fluorite-type PtIn2, (111)-oriented surface, In termination above Pt
functional: r²SCAN
work function: 4.20 eV

CaAl2O4 (P21/c), O vacancy, site 4e at 0.49 0.66 0.56
functional: r2SCAN with HSE06 band edges
remark: further charges may be stable
transition level above valence band (+2/0): 3.82 eV
transition level below conduction band (+2/0): 2.44 eV